DFT results

Nb adatom formation via Nb(N(CH3)2)* → Nb* + N(CH3)2* on the Si-terminated (10-12) face of NbSi2 by rev-vdW-DF2 => d(Nb–N) at the transition state for the bond being cleaved 3.98 angstrom, abs(ν_imag) at the TS, rigid slab 81 cm^-1, Q_ads^TS (Bader, net) -0.06 e, ΔZPE‡ (forward) 0.01 eV